Calculated properties

dehydrated amorphous SiO2 surface exposing strained silicon atoms and bearing 1.4 free OH groups per square nanometer, surface O atom (bonded to 2 Si, and to Hf of the adsorbate; 0.8 Å below the adsorbate-free surface's top heavy atom) beside intact adsorbed Hf(OMe)4, coverage 0.69 per nm²; HSE06 ΔSCF on r²SCAN+rVV10 geometries (remark: its lab check passed, but had no case like this; one small patch, and a learned potential made the glass; the surface is metastable, as it has a lower form; at best metastable, as a reacted form is lower); EB(O 1s) (adsorbate-free surface E_vac = 0, calibrated to one experimental line): 537.65 eV; O 1s core-level shift with respect to the substrate line: -0.51 eV
silicon (Si) in Fd-3m, Si-site Sn at the (111) ISF, charge 0; r²SCAN (VASP) (remark: not checked against measurements); segregation energy at the site closest to the fault plane (negative = bound): -0.071 eV; change in fault energy per 1% of sites, estimated for a dilute random solid solution: -0.9 mJ/m²
clean Ru(0001), Si atom (bonded to 3 H and N) of intact adsorbed SiH3(NiPr2), coverage 0.99 per nm²; PBEsol ΔSCF on r²SCAN+rVV10 geometries (remark: not checked against measurements; at best metastable, as a reacted form is lower; the hole is probably overscreened in this small cell; a charge-transfer final state, so the main line may lie higher); Si 2p3/2 binding energy shift relative to Si bonded to 3 H and N in gas-phase SiH3(NiPr2), with the work function of the adsorbate-free surface added: -0.33 eV
single hydrogen atom at an oxygen vacancy site in amorphous In-Ga-Zn oxide, cation ratio In:Ga:Zn = 2:1:1, charge -1, with H bonded to Zn at 1.67 Å, In at 1.92 Å, and 2.67 Å from the nearest O; DFT-r2SCAN (remark: a learned potential made the glass; this method's wavenumbers just missed their lab check); highest H vibrational frequency in the harmonic approximation: 1568 cm⁻¹; Bader net charge on hydrogen: -0.46 e
amorphous-phase InGaZnO4, Ga atom (bonded to 4 O; 3.75 Å from the defect) at interstitial H (charge -1; as H on metal; nearest metals Zn at 1.6 Å, Ga at 1.9 Å, Zn at 2.7 Å, Zn at 3.0 Å and Zn at 3.6 Å); DFT-r2SCAN (remark: such values missed their lab check; a learned potential made the glass; usually not the lowest form at this charge; the sign means little, as η is near 1); ⁷¹Ga QCC (C_Q): -17.2 MHz; quadrupole asymmetry parameter η: 0.93
amorphous InGaZnO_x (In/Ga/Zn molar ratio 1/3/6), O atom (bonded to 2 In, 1 Ga and 1 Zn; 2.65 Å from the defect) at an O vacancy holding one H (charge -1; as H on metal; the missing O was bonded to 2 In, 1 Ga and 1 Zn; nearest metals In at 2.0 Å, Zn at 2.0 Å, Ga at 2.5 Å, In at 2.6 Å and Zn at 3.1 Å); HSE06 on r²SCAN geometries (remark: such values missed their lab check; a learned potential made the glass; the structure isn't a minimum in HSE06; metals trap two of the electrons, and in HSE06 such forms are almost never as stable as charge +1; includes a lasting rearrangement of the glass); ¹⁷O quadrupolar coupling constant C_Q: 1.75 MHz
bare Co(0001), reaction AcOH → C2H3O2* + H* (by C-H scission; AcOH = acetic acid), 0.84 nm² cell, gas at 10 Pa; transition-state theory on r²SCAN+rVV10 (remark: this method missed its lab check on sticking probabilities; with estimated vibrations); log10 of the frequency factor for reaction of the adsorbed molecule in s⁻¹ at 250 °C: 12.6; log10 k_fwd (k_fwd in s⁻¹, adsorbed reactant) at 250 °C: 5.7
Ir(111), with a quarter layer of O in fcc hollows (2×2), reaction RuCp2 → Ru(C5H5)* + C5H5* (dissociative adsorption), 1.02 nm² cell; r²SCAN+rVV10; zero-point energy correction to the adsorption energy before reaction: -0.10 eV; zero-point energy correction to the reaction energy from the separated reactants to the product: -0.05 eV